## Al2O3 on (0001) 4H-SiC, Al atom (bonded to 2 O at 1.77 to 1.79 Å, 1 C at 1.97 Å and 1 Al at 2.59 Å; 2.0 Å from the defect's centre; 1.1 Å into the amorphous Al2O3 from the interface at the C face (000-1) of 4H-SiC) at an O vacancy (charge -1; spin moment 1 μB; 1.8 Å into the amorphous Al2O3 from the interface at the C face (000-1) of 4H-SiC) in a stack
r2SCAN ΔSCF on HSE06 geometries results
remark: atoms' shifts narrowly missed their lab check; one small model of the interface; the mean of any spin-split line; the frozen core made Al's shifts 12% off in test molecules
core-level Al 2p binding-energy shift (relative to the same atom without the defect): -1.53 eV